DFT results

[DFT-r2SCAN] Zr3Fe2Rh in P4/mmm, neutral Rh vacancy, 24-atom cell: mean density of states in a window of roughly ±0.4 eV centred on E_F = 0.759 states/eV per atom, spin polarization near E_F = -8.16 %, net μ_spin per cell = 5.283 Bohr magnetons, maximum local spin moment = 1.758 Bohr magnetons
[DFT-r2SCAN] Pb3SnS4 in P21/m, monoclinic, (010) surface, d_slab = 6.2 Å: calculated minimum vertical band gap = 0.911 eV
[DFT-r2SCAN] tetragonal VIr, magnesium at the vanadium position, 1 in every 16 substituted: mean density of states in a window of roughly ±0.4 eV centred on E_F = 0.994 states/eV per atom
[DFT-HSE06] CaCl2 in P42/mnm, tetragonal, yttrium at the calcium position, 1 in every 8 substituted: calculated max. energy gap near E_F = 5.458 eV, calculated E_LUMO − E_HOMO = 1.211 eV, net μ_spin per cell = 1 Bohr magnetons, maximum local spin moment = 0.515 Bohr magnetons; vs experiment: undoped CaCl2 (Pnnm): band gap 10.5 eV (single crystal, XPS and quantum yield)